Relaxed structures from a DFT study of interstitial H near the interface of GeO2 on Ge(001)

They can include metastable forms and reference structures, such as a clean host or a free molecule. Learned potentials proposed many of the starting structures, and made any amorphous part.

A periodic cell (Ge248H13O126, charge +1), relaxed in HSE06:
387
Lattice="11.3532 11.3532 0 -11.3532 11.3532 0 0.4811 -0.3806 28.5721" pbc="T T T"
H 4.224 9.339 0.024
H -7.016 9.307 0.059
O 5.017 16.198 0.134
O -5.974 16.093 0.395
O -5.547 11.873 0.564
O 5.763 11.965 0.638
O -2.736 19.799 0.712
O -2.754 8.243 0.802
O -8.182 14.201 0.795
O 3.151 14.211 0.843
H -0.22 16.755 0.917
H -0.202 5.462 1.055
Ge 7.36 7.349 1.311
Ge 1.977 7.428 1.307
Ge -4.172 12.682 1.339
Ge 2.041 18.803 1.303
Ge -1.511 20.973 1.285
Ge -1.567 9.461 1.354
Ge 7.19 12.766 1.352
Ge -9.368 13.012 1.405
Ge 1.952 13.041 1.435
Ge -1.172 4.378 1.529
Ge -7.477 9.183 1.496
Ge 3.771 9.21 1.466
Ge 4.271 15.407 1.524
Ge -1.169 15.729 1.534
Ge -3.889 7.124 1.65
Ge -7.055 15.332 1.578
Ge 0.185 19.775 2.634
Ge 0.184 2.755 2.727
Ge 2.944 5.638 2.733
Ge 0.175 8.375 2.717
Ge -8.312 11.182 2.703
Ge -2.742 11.185 2.665
Ge 3.002 11.208 2.712
Ge 8.619 11.254 2.657
Ge 5.687 8.422 2.766
Ge 0.165 14.112 2.767
Ge -2.792 17.012 2.758
Ge 2.932 17.007 2.761
Ge -5.609 8.362 2.859
Ge -5.476 14.067 2.887
Ge 5.885 14.167 2.86
Ge -2.624 5.592 3.028
Ge -1.271 1.296 4.095
Ge -9.845 9.886 4.142
Ge 7.178 9.881 4.12
Ge -1.295 12.625 4.092
Ge -1.267 18.4 4.118
Ge 1.55 4.193 4.176
Ge 4.41 6.934 4.221
Ge -4.169 9.861 4.182
Ge 1.502 9.89 4.162
Ge -6.891 12.56 4.203
Ge 4.462 12.62 4.157
Ge -4.121 15.559 4.233
Ge 1.528 15.571 4.189
Ge -4.107 4.182 4.331
Ge -1.156 7.019 4.298
Ge 4.395 18.276 4.278
Ge -8.347 14.076 5.537
Ge 2.995 14.092 5.534
Ge -2.71 19.816 5.526
Ge -2.644 2.705 5.608
Ge -8.405 8.433 5.574
Ge 2.968 8.431 5.561
Ge -2.688 8.453 5.584
Ge 0.094 11.266 5.604
Ge 5.839 11.258 5.639
Ge -2.66 14.089 5.559
Ge 0.107 16.964 5.602
Ge 0.103 22.617 5.589
Ge 0.205 5.567 5.693
Ge -5.507 11.23 5.689
Ge -5.548 16.916 5.672
Ge 5.801 16.913 5.721
Ge -1.25 4.137 7.045
Ge -4.095 7.028 7.024
Ge -6.967 9.807 7.036
Ge 4.398 9.825 7.007
Ge 10.043 9.845 7.012
Ge -1.303 9.852 7.046
Ge -9.797 12.687 6.971
Ge -4.077 12.691 7.03
Ge 1.555 12.697 6.967
Ge 7.277 12.664 7.04
Ge -6.962 15.469 7.041
Ge -1.269 15.507 7.011
Ge -4.096 18.385 6.987
Ge 1.546 18.365 7.016
Ge 1.612 7.009 7.059
Ge 4.376 15.464 7.058
Ge -2.689 5.585 8.418
Ge 0.139 8.415 8.438
Ge 5.835 8.419 8.434
Ge -8.389 11.263 8.401
Ge 2.97 11.268 8.388
Ge 0.163 14.098 8.432
Ge -2.699 16.946 8.4
Ge 2.961 16.924 8.449
Ge 0.118 19.77 8.429
Ge 0.172 2.724 8.454
Ge 3.006 5.567 8.476
Ge -5.525 8.411 8.46
Ge 8.662 11.249 8.482
Ge -2.691 11.273 8.484
Ge -5.517 14.08 8.451
Ge 5.832 14.068 8.451
Ge -4.106 4.175 9.832
Ge -9.787 9.832 9.821
Ge 1.579 9.841 9.82
Ge -6.969 12.661 9.837
Ge 4.384 12.657 9.839
Ge -4.104 15.54 9.83
Ge -1.244 1.311 9.881
Ge 1.575 4.142 9.89
Ge -6.94 6.98 9.865
Ge -1.283 6.986 9.857
Ge 4.443 6.99 9.872
Ge -4.125 9.842 9.89
Ge 7.23 9.83 9.889
Ge -1.24 12.684 9.876
Ge 1.562 15.499 9.886
Ge -1.293 18.339 9.852
Ge -2.67 2.784 11.244
Ge 3.009 8.443 11.25
Ge -2.666 14.15 11.242
Ge 0.181 -0.134 11.278
Ge 3.011 2.719 11.306
Ge 0.133 5.569 11.278
Ge 5.838 5.555 11.295
Ge -8.357 8.434 11.255
Ge -2.696 8.404 11.296
Ge 8.654 8.397 11.299
Ge -5.589 11.248 11.28
Ge 0.187 11.232 11.269
Ge 5.768 11.244 11.278
Ge 3.005 14.074 11.301
Ge 0.128 16.926 11.278
Ge 5.821 16.899 11.286
Ge 1.586 7.008 12.623
Ge -4.159 12.749 12.568
Ge 7.193 12.741 12.579
Ge 1.581 18.352 12.639
Ge 1.618 1.25 12.71
Ge -1.263 4.157 12.733
Ge 4.42 4.151 12.735
Ge -4.136 6.973 12.707
Ge 7.226 6.975 12.722
Ge -1.223 9.811 12.681
Ge 10.124 9.801 12.69
Ge 1.616 12.609 12.714
Ge -1.261 15.518 12.738
Ge 4.413 15.498 12.739
Ge -6.988 9.837 12.756
Ge 4.371 9.841 12.759
Ge -2.732 11.323 13.884
Ge 8.62 11.316 13.896
Ge 0.21 2.682 14.076
Ge -2.699 5.597 14.144
Ge 2.958 5.608 14.081
Ge -5.587 8.368 14.139
Ge 0.235 8.38 14.116
Ge 5.77 8.374 14.141
Ge 0.21 14.042 14.083
Ge -5.506 14.067 14.142
Ge 5.84 14.064 14.149
Ge 2.955 16.948 14.099
Ge 0.228 19.729 14.127
Ge -2.69 16.953 14.154
Ge -8.372 11.235 14.274
Ge 2.983 11.238 14.275
Ge -4.054 9.863 15.3
Ge 7.292 9.867 15.317
Ge -1.302 12.614 15.371
Ge 10.062 12.604 15.376
Ge 1.612 4.124 15.479
Ge -1.191 6.966 15.53
Ge 1.61 15.467 15.509
Ge -1.192 18.32 15.549
Ge -4.106 4.159 15.561
Ge 4.265 7.029 15.608
Ge -6.843 12.617 15.645
Ge -4.101 15.513 15.557
Ge 4.265 18.376 15.622
Ge 1.553 9.768 15.719
Ge 4.501 12.62 15.659
Ge 1.545 21.123 15.72
Ge -2.192 8.946 16.549
Ge 9.15 8.944 16.564
Ge -0.466 10.774 16.705
Ge 10.882 10.763 16.728
Ge -2.41 2.885 16.785
Ge -2.414 14.245 16.798
Ge 3.325 3.043 16.905
Ge -0.02 5.272 16.869
Ge 5.631 5.456 16.862
Ge -5.329 11.131 16.894
Ge 6.012 11.136 16.911
Ge 3.318 14.384 16.95
Ge -0.022 16.627 16.889
Ge 5.63 16.802 16.885
O -1.267 4.105 17.307
Ge 2.957 8.393 17.287
O -1.275 15.466 17.329
Ge 2.944 19.752 17.285
O 4.49 4.25 17.5
O 4.478 15.606 17.523
H -4.433 11.981 17.796
H 6.911 11.99 17.805
O 6.389 6.425 18.148
H 0.584 5.655 18.2
O -4.947 6.383 18.183
O -2.915 8.78 18.165
O 8.423 8.787 18.181
H 0.584 17.011 18.22
O -0.508 11.496 18.338
O -2.898 13.533 18.349
O 8.483 13.5 18.332
O 2.53 2.463 18.374
Ge -6.639 9.71 18.385
Ge 4.718 9.71 18.415
O 10.85 11.453 18.372
O 2.56 13.787 18.436
O 2.113 7.402 18.569
O 2.094 18.797 18.591
O 3.995 11.023 19.349
O -7.366 11.06 19.265
O -0.653 7.462 19.362
O -0.662 18.833 19.367
O -5.83 8.7 19.603
O 5.562 8.728 19.632
O 1.131 9.691 19.644
O 6.762 15.213 19.58
O -4.566 15.311 19.6
Ge -4.972 7.19 19.733
Ge 6.379 7.192 19.715
Ge -2.131 8.374 19.661
Ge -2.15 19.722 19.675
Ge 0.984 7.963 19.793
Ge 8.273 14.348 19.831
Ge -3.087 14.389 19.846
Ge 0.968 19.324 19.83
O 1.11 21.058 19.805
Ge -0.232 10.758 19.88
Ge 11.075 10.759 19.943
Ge 2.612 2.941 20.045
Ge 2.662 14.247 20.113
O -1.707 3.987 20.198
O -1.667 15.319 20.227
O 3.871 4.116 20.278
O 3.888 15.462 20.327
O 7.973 7.412 20.435
O -3.378 7.456 20.438
O 1.133 3.747 20.452
O -1.604 9.833 20.476
O 9.703 9.819 20.518
O 1.173 15.022 20.561
Ge 5.544 15.733 20.735
Ge -5.844 15.783 20.716
O -5.68 6.106 20.926
O 5.591 6.158 20.892
Ge -7.377 11.577 20.913
O 0.11 0.707 20.995
Ge 4.054 11.512 21.003
O 0.26 12.004 20.957
O -8.509 12.885 21.037
O 2.967 12.862 21.127
O 8.076 13.237 21.163
O -3.334 13.284 21.17
Ge -0.371 3.892 21.307
O -5.774 12.097 21.358
Ge -0.36 15.152 21.363
O 1.273 7.584 21.474
O 5.665 11.989 21.457
O 1.241 18.821 21.482
O -7.817 10.229 21.912
O 3.65 10.148 22.014
O -0.416 5.426 22.085
Ge -4.796 13.308 22.121
Ge 6.636 13.252 22.147
O -5.468 14.922 22.19
O 5.943 14.855 22.194
O -0.404 16.626 22.263
O -0.62 2.759 22.601
O -5.644 8.403 22.567
Ge 0.002 12.353 22.64
O -0.673 13.954 22.585
Ge -0.13 1.094 22.673
Ge 0.46 6.732 22.775
Ge 0.488 17.986 22.819
O 5.865 8.411 23.012
Ge -6.889 9.494 23.179
O -1.063 11.153 23.262
O 10.032 11.366 23.289
Ge 4.501 9.472 23.366
O 3.376 2.847 23.567
O -0.86 7.546 23.63
O 3.471 14.283 23.622
O 1.258 0.984 23.728
O -3.606 6.419 23.662
Ge -5.189 7.17 23.744
O 1.421 12.356 23.656
O -0.823 18.777 23.731
O -4.399 12.936 23.76
O 7.035 12.882 23.788
H 3.866 3.599 23.913
O 1.747 6.257 23.864
O 1.784 17.582 23.914
O -3.596 17.7 23.929
H 3.992 14.978 24.034
O 4.73 17.49 23.971
O 4.689 6.083 24.06
Ge 6.163 7.072 24.107
O -8.071 8.611 24.107
O -6.277 10.811 24.148
O 3.317 8.582 24.284
O 5.078 10.793 24.35
O -3.387 10.409 24.522
Ge 2.112 2.236 24.59
Ge -2.087 6.696 24.579
Ge 3.193 6.875 24.623
Ge -4.758 11.477 24.63
Ge 2.177 13.629 24.569
Ge 3.257 18.287 24.564
O 7.941 10.36 24.73
Ge 6.614 11.496 24.736
Ge -2.042 18.041 24.743
O 1 14.899 24.834
Ge -1.783 11.069 24.852
Ge 9.561 11.055 24.944
O 1.054 3.561 24.97
O -1.301 5.208 25.054
O -5.257 8.225 25.148
O -1.406 16.529 25.431
O -0.819 21.105 25.549
H -1.808 12.408 25.561
O 6.043 7.703 25.748
O -1.004 9.819 25.759
H 9.571 12.289 25.821
Ge -0.137 4.297 25.984
O -2.6 7.561 26.018
O -8.474 12.87 25.983
O 2.847 12.959 26.031
Ge -0.002 15.608 26.038
O -2.502 18.995 26.154
O 3.072 6.544 26.338
O -4.87 12.01 26.291
O 3.149 18.077 26.295
O -9.597 10.209 26.415
O 1.66 10.337 26.406
O 6.476 12.09 26.372
Ge -4.226 7.986 26.515
H -2.647 15.925 26.642
O -0.998 2.998 26.787
O 0.572 7.806 26.83
O -0.809 14.261 26.839
Ge 7.312 8.006 26.89
Ge 0.218 9.501 26.921
Ge 0.253 20.814 26.868
Ge -8.634 11.505 27.037
O 0.534 19.1 26.957
Ge 2.675 11.578 27.063
O 0.729 5.154 27.245
O 0.969 16.453 27.209
O -4.958 6.612 27.285
O -7.105 10.754 27.412
O 4.209 10.822 27.444
O -3.103 15.589 27.446
Ge -5.051 16.288 27.36
Ge 1.817 17.996 27.445
Ge 1.695 6.615 27.456
O -4.401 9.436 27.469
Ge -5.373 10.904 27.533
O 6.968 9.549 27.591
Ge 5.94 11.002 27.61
O -3.237 4.362 27.66
Ge -2.004 3.239 28.212
O 7.086 6.734 28.174
Ge -1.878 14.438 28.229
Ge -4.402 5.421 28.437
O -0.429 21.361 28.383
O -0.369 9.885 28.522
O -9.507 12.001 28.462
O 1.796 12.059 28.487
O -2.788 12.983 28.526
O 8.589 13.04 28.563

A periodic cell (Ge248H13O126, charge -1), relaxed in HSE06:
387
Lattice="11.3532 11.3532 0 -11.3532 11.3532 0 0.4811 -0.3806 28.5721" pbc="T T T"
H -7.041 9.323 0.067
H 4.092 9.406 0.082
O 4.966 16.22 0.143
O -0.54 21.757 0.053
O 4.896 4.963 0.18
O 5.878 11.728 0.553
O -5.601 11.904 0.57
O -2.795 8.236 0.803
O 3.142 14.182 0.843
O -2.486 19.803 0.77
O -8.176 14.168 0.876
Ge -3.85 18.618 0.932
H -0.244 5.44 0.996
H -0.18 16.697 0.974
Ge 2.029 7.425 1.313
Ge -1.595 9.466 1.309
Ge -4.179 12.692 1.312
Ge 7.19 12.653 1.319
Ge 1.988 18.805 1.304
Ge -9.409 13.015 1.417
Ge -1.384 20.991 1.413
Ge -1.195 4.375 1.549
Ge -7.516 9.176 1.499
Ge 1.974 12.985 1.456
Ge -7.087 15.399 1.538
Ge 4.249 15.387 1.529
Ge 3.869 9.164 1.56
Ge -1.211 15.735 1.573
Ge -3.917 7.12 1.666
Ge -2.759 11.185 2.65
Ge 5.874 8.256 2.686
Ge 0.181 8.38 2.666
Ge -8.327 11.188 2.704
Ge 3.033 11.167 2.748
Ge 8.635 11.232 2.709
Ge 0.15 14.091 2.733
Ge 0.171 2.768 2.76
Ge 2.946 5.652 2.782
Ge 5.876 14.099 2.814
Ge -5.43 14.161 2.823
Ge 2.903 16.995 2.754
Ge -2.802 17.13 2.768
Ge 0.228 19.762 2.765
Ge -5.637 8.366 2.864
Ge -2.638 5.598 3.043
Ge -1.277 1.302 4.122
Ge 7.163 9.828 4.115
Ge -6.872 12.628 4.134
Ge -1.295 12.617 4.086
Ge 1.547 4.208 4.196
Ge 4.453 6.969 4.213
Ge -9.798 9.89 4.202
Ge -4.18 9.866 4.174
Ge 1.493 9.874 4.165
Ge 4.468 12.596 4.184
Ge 1.512 15.538 4.185
Ge -4.056 15.602 4.223
Ge -1.237 18.358 4.184
Ge -4.121 4.139 4.299
Ge -1.157 7.044 4.279
Ge 4.375 18.264 4.275
Ge -8.338 14.086 5.534
Ge 2.999 14.084 5.534
Ge -2.691 19.814 5.539
Ge -2.65 2.707 5.623
Ge -8.38 8.428 5.616
Ge 2.976 8.42 5.557
Ge -2.696 8.459 5.579
Ge 5.87 11.235 5.643
Ge -11.242 11.268 5.61
Ge 0.083 11.252 5.6
Ge -2.663 14.085 5.556
Ge 0.136 16.943 5.639
Ge 0.195 5.587 5.694
Ge -5.518 11.27 5.653
Ge -5.539 16.911 5.66
Ge 5.796 16.887 5.698
Ge -1.257 4.152 7.045
Ge -4.099 7.014 7.006
Ge -6.943 9.828 7.035
Ge 4.399 9.824 7.005
Ge 10.047 9.843 7.028
Ge -9.783 12.696 6.974
Ge -4.074 12.691 7.027
Ge 1.551 12.685 6.964
Ge -6.951 15.478 7.039
Ge -1.264 15.49 7.022
Ge 1.566 18.35 7.046
Ge -4.091 18.381 6.985
Ge 1.615 7.015 7.062
Ge -1.308 9.85 7.052
Ge 7.276 12.658 7.052
Ge 4.375 15.456 7.063
Ge -2.692 5.589 8.423
Ge 0.138 8.412 8.443
Ge 5.837 8.413 8.432
Ge -8.381 11.268 8.405
Ge 2.971 11.261 8.389
Ge 0.166 14.085 8.439
Ge -2.698 16.943 8.401
Ge 0.125 19.767 8.439
Ge 0.177 2.735 8.45
Ge 3.007 5.565 8.476
Ge -5.511 8.415 8.452
Ge -2.697 11.27 8.488
Ge 8.67 11.252 8.493
Ge -5.517 14.08 8.451
Ge 5.835 14.066 8.458
Ge 2.98 16.919 8.47
Ge -4.106 4.177 9.837
Ge -9.781 9.836 9.822
Ge 1.579 9.838 9.824
Ge -6.964 12.665 9.844
Ge 4.382 12.653 9.842
Ge -4.103 15.539 9.833
Ge -1.237 1.319 9.883
Ge 1.577 4.146 9.894
Ge -6.925 6.986 9.87
Ge -1.282 6.987 9.864
Ge 4.443 6.991 9.874
Ge -4.117 9.835 9.897
Ge 7.229 9.828 9.89
Ge -1.24 12.676 9.882
Ge 1.565 15.492 9.891
Ge -1.294 18.335 9.856
Ge -2.663 2.789 11.248
Ge -2.666 14.149 11.245
Ge 0.185 -0.128 11.28
Ge 3.008 2.72 11.314
Ge 0.137 5.57 11.286
Ge 5.837 5.555 11.299
Ge -8.351 8.44 11.252
Ge -2.692 8.399 11.305
Ge 3.009 8.438 11.258
Ge 8.652 8.398 11.304
Ge -5.584 11.247 11.282
Ge 0.186 11.224 11.275
Ge 5.769 11.242 11.282
Ge 3.008 14.069 11.306
Ge 0.128 16.923 11.279
Ge 5.831 16.903 11.292
Ge 1.589 7.006 12.641
Ge -4.153 12.748 12.575
Ge 7.197 12.743 12.578
Ge 1.579 18.36 12.629
Ge 1.615 1.252 12.722
Ge -1.259 4.161 12.741
Ge 4.416 4.153 12.741
Ge -4.127 6.969 12.718
Ge 7.225 6.974 12.729
Ge -1.222 9.804 12.691
Ge 10.123 9.808 12.691
Ge 1.616 12.606 12.715
Ge -1.263 15.516 12.742
Ge 4.419 15.497 12.736
Ge -6.984 9.839 12.755
Ge 4.372 9.837 12.765
Ge -2.728 11.319 13.891
Ge 8.623 11.324 13.904
Ge 0.207 2.688 14.091
Ge 2.963 5.606 14.105
Ge -5.582 8.371 14.133
Ge 0.229 8.376 14.131
Ge 0.206 14.035 14.083
Ge -5.507 14.07 14.142
Ge 2.955 16.954 14.078
Ge 0.225 19.733 14.125
Ge -2.693 5.594 14.16
Ge 5.772 8.374 14.155
Ge 5.849 14.065 14.151
Ge -2.687 16.957 14.163
Ge -8.372 11.229 14.275
Ge 2.982 11.238 14.275
Ge -4.058 9.865 15.304
Ge 7.302 9.869 15.325
Ge -1.295 12.601 15.383
Ge 10.05 12.622 15.395
Ge 1.607 4.125 15.504
Ge 1.61 15.476 15.483
Ge -4.1 4.156 15.576
Ge -1.195 6.963 15.555
Ge 4.267 7.034 15.637
Ge -6.844 12.616 15.637
Ge -4.107 15.519 15.562
Ge -1.189 18.327 15.561
Ge 4.268 18.374 15.597
Ge 1.544 9.776 15.72
Ge 4.508 12.616 15.653
Ge 1.543 21.12 15.722
Ge -2.207 8.945 16.564
Ge 9.17 8.965 16.577
Ge -0.472 10.76 16.734
Ge 10.899 10.793 16.736
Ge -2.419 2.889 16.836
Ge -2.424 14.233 16.785
Ge 3.331 3.033 16.908
Ge -0.025 5.272 16.901
Ge 5.641 5.46 16.894
Ge -5.348 11.125 16.895
Ge 6.015 11.133 16.917
Ge 3.32 14.394 16.907
Ge -0.022 16.614 16.883
Ge 5.625 16.808 16.87
Ge 2.935 8.411 17.289
O -1.277 15.449 17.303
Ge 2.935 19.714 17.262
O -1.269 4.106 17.355
O 4.496 4.24 17.499
O 4.48 15.604 17.505
H -4.463 11.965 17.815
H 6.904 11.988 17.82
H 0.584 5.66 18.23
O -4.979 6.414 18.166
O 6.415 6.363 18.22
O -2.957 8.806 18.173
O 8.447 8.817 18.198
H 0.578 16.95 18.227
O -2.896 13.511 18.339
O 2.578 2.442 18.399
Ge -6.68 9.706 18.368
Ge 4.703 9.709 18.41
O -0.495 11.448 18.379
O 10.865 11.52 18.374
O 8.456 13.521 18.386
O 2.528 13.806 18.376
O 2.121 18.674 18.531
O 2.055 7.464 18.576
O 3.966 11.046 19.298
O -7.407 11.055 19.259
O -0.667 18.774 19.335
O -0.699 7.507 19.358
O 1.144 20.968 19.47
O -5.851 8.728 19.599
O 5.511 8.683 19.616
O -4.631 15.197 19.611
O 6.763 15.278 19.615
Ge -5.016 7.205 19.723
Ge -2.187 8.395 19.675
Ge 0.983 19.257 19.741
Ge -2.108 19.731 19.677
Ge 6.393 7.188 19.763
Ge 0.938 7.967 19.834
Ge -3.096 14.368 19.832
O 1.084 9.702 19.866
Ge 11.209 10.722 19.876
Ge 8.24 14.361 19.893
Ge -0.298 10.767 19.961
Ge 2.595 14.291 20.046
Ge 2.67 2.968 20.052
O -1.723 15.361 20.189
O -1.705 3.955 20.276
O 3.828 4.258 20.257
O 3.855 15.462 20.286
O -3.422 7.448 20.436
O 1.113 15.109 20.423
O 1.125 3.625 20.474
O 7.987 7.477 20.458
O -1.692 9.849 20.514
O 9.836 9.811 20.501
Ge -5.867 15.741 20.734
Ge 5.494 15.765 20.732
O -5.768 6.141 20.9
Ge -7.298 11.547 20.909
Ge 3.949 11.578 20.944
O 0.525 0.496 20.985
O 5.72 6.096 20.973
O 0.075 12.085 20.998
O 2.806 12.883 21.044
O -8.195 13.022 21.104
O -3.276 13.287 21.19
O 7.981 13.271 21.225
O -5.638 11.904 21.336
Ge -0.38 15.273 21.295
Ge -0.362 3.742 21.367
O 1.233 7.385 21.447
O 5.546 12.125 21.362
O 1.25 18.969 21.443
O -7.826 10.233 21.912
O 3.504 10.236 21.946
O -0.43 16.825 22.032
Ge -4.757 13.195 22.094
Ge 6.519 13.306 22.187
O -5.62 14.73 22.155
O 5.862 14.928 22.218
O -0.355 5.181 22.305
O -0.65 2.44 22.481
Ge 0.239 0.951 22.645
O -5.674 8.392 22.591
O 5.707 8.419 22.556
O -0.609 14.151 22.599
Ge -0.13 12.482 22.681
Ge 0.453 6.614 22.816
Ge 0.455 18.11 22.76
Ge -6.921 9.484 23.197
Ge 4.451 9.482 23.193
O -1.329 11.419 23.305
O 10.7 11.038 23.399
O 1.728 1.169 23.511
H -7.207 14.65 23.548
O -0.909 7.46 23.573
O 3.389 14.178 23.625
O -3.595 17.778 23.647
O -0.853 18.909 23.648
O -3.654 6.405 23.714
O 1.26 12.353 23.724
Ge -5.239 7.159 23.781
Ge 6.189 7.219 23.759
O -4.397 12.878 23.754
O 6.864 12.932 23.833
O 1.747 17.605 23.816
O 3.309 3.601 23.914
O 1.739 6.265 23.935
O 4.764 6.189 23.986
H 3.926 14.877 24.009
O 4.678 17.486 23.976
O -8.104 8.613 24.135
O 3.294 8.595 24.141
O -6.291 10.811 24.142
O 5.12 10.788 24.129
O 8.121 10.455 24.203
Ge 2.218 2.446 24.601
Ge -2.122 6.702 24.611
Ge 3.249 6.899 24.572
Ge 6.685 11.364 24.587
Ge 2.112 13.575 24.637
Ge -2.082 18.034 24.579
Ge 3.191 18.273 24.559
O -3.402 10.369 24.669
Ge -4.772 11.444 24.67
Ge 9.653 11.109 24.803
O 0.784 3.376 24.884
Ge -1.795 11.061 24.954
O 1.063 14.905 25.015
O -1.307 16.518 24.993
O 6.255 8.313 25.131
O -1.358 5.247 25.196
O -5.319 8.223 25.175
H 9.534 12.511 25.364
O -0.803 9.768 25.543
H -1.813 12.279 25.854
Ge -0.153 4.283 26.019
O -2.626 7.661 25.997
O 10.183 9.956 25.996
O 2.828 12.815 26.027
O -8.353 13.026 25.96
Ge -0.144 15.671 25.991
O -2.578 18.817 26.069
O 3.124 6.686 26.303
O -9.791 10.548 26.259
O 6.752 11.656 26.303
O -4.958 12.024 26.305
H -5.355 14.971 26.279
O 3.059 17.991 26.275
Ge -4.262 8.013 26.529
O 1.752 10.131 26.5
Ge 7.104 7.749 26.551
O 6.295 6.228 26.784
O -1.023 14.382 26.789
O 0.627 19.305 26.792
O -1.013 3.014 26.86
O 0.486 7.694 26.926
Ge 0.217 9.408 26.892
Ge 0.234 20.99 26.95
Ge -8.672 11.659 26.989
Ge 2.735 11.437 27.075
O 0.919 5.061 27.163
O 0.69 16.624 27.198
O -4.941 6.602 27.277
O 4.31 10.737 27.312
Ge 1.768 6.592 27.436
O -7.206 10.782 27.399
Ge -4.917 15.935 27.358
Ge 1.7 18.062 27.413
O -4.485 9.455 27.485
O 6.793 9.084 27.645
Ge 6.037 10.685 27.55
Ge -5.466 10.921 27.555
O -3.29 4.319 27.705
O -3.272 15.679 27.906
Ge -2.044 3.212 28.263
Ge -1.994 14.525 28.261
O -0.532 9.879 28.403
O -9.534 12.167 28.412
Ge -4.433 5.415 28.459
O 1.882 11.912 28.516
O -2.763 12.951 28.519
O 8.58 12.993 28.559
